First-principles data

the rock-salt CaO(110) surface [Fm-3m] (film 5.1 angstroms in thickness) was studied in PBE, where its mean distance to the nearest neighbour equals 2.343 Å, its distance between the film's outermost nuclei equals 3.217 Å and its shortest distance between two atoms equals 2.339 Å.